Calculated properties

Al3InGa2N6 [P1] by PW91 (remark: doubtful: it includes the strain energy of another functional's geometry) → mixing enthalpy with respect to Cm AlGaN₂ and Cm AlInN₂ 11.63 meV per atom